Calculated properties

compound; space group; case; method; surface energy γ [J/m²]
hexagonal Nb4As3N; P63/mmc, no. 194; (11-22) slab; DFT (r2SCAN); 1.85
rhombohedral Nb2CN; R-3m, no. 166; (10-17) slab; DFT (r2SCAN); 1.81